{"formula": "hexagonal Ti2SiC", "sg": "P63/mmc", "case": "elements: metals", "xc": "r²SCAN", "minimum site-exchange energy of two unlike atoms [eV]": 3.56}
{"formula": "monoclinic Tl3InTiGeO10", "sg": "Pm", "xc": "HSE", "mean atomic volume [Å3/atom]": 12}
{"formula": "orthorhombic Li3TiTaSi2O10", "sg": "Cmme", "xc": "GGA-PBEsol", "net spin moment [μB/atom]": 0.0}
{"formula": "hexagonal molybdenum(IV) telluride", "sg": "P-62c", "case": "(0001)-oriented surface", "xc": "r2SCAN+rVV10", "surface energy per unit area [J/m2]": 0.1}
{"formula": "monoclinic GdAl23Ge6O48", "sg": "Pm", "xc": "r²SCAN", "theoretical density [g/cc]": 4.23, "energy above the convex hull of competing phases [meV per atom]": 36, "cohesive energy of the solid [eV per atom]": 6.11}
{"formula": "Mg2Cu3Si", "sg": "P63/mmc", "case": "(0001) surface", "xc": "r²SCAN", "surface energy per unit area [J/m2]": 1.5}
{"formula": "tetragonal HfZr3Pd2", "sg": "P4mm", "xc": "r²SCAN", "energy above the convex hull of competing phases [meV per atom]": 44, "electronic density of states at the Fermi level N(E_F) [per eV per atom]": 0.69}
{"formula": "Hg2CdZnTe4", "sg": "R3m", "xc": "r2SCAN+rVV10", "E_f [eV per atom]": -0.3}